* thermal ALD of Ni on Ni(111) from Ni(Me-amd)2, then NH3, doses: 10 Pa for 2 s then 100 Pa for 10 s, with 5 s purges, Me-amd: N,N'-dimethylacetamidinate: a mean-field microkinetic model on RPBE//rev-vdW-DF2 (worse than guessing on published processes) (remark: this model missed its lab check; the model has no sink for the precursor's carbon, so any that stays limits growth; saturation is unsure, as dense layers rebuild the surface; no growth of Ni; that may be false, as this functional puts deposition too far uphill) net Ni growth per cycle (100 °C) 0.00 atoms/nm², net Ni growth per cycle (200 °C) 0.00 atoms/nm², net Ni growth per cycle (300 °C) 0.00 atoms/nm², net Ni growth per cycle (400 °C) 0.00 atoms/nm²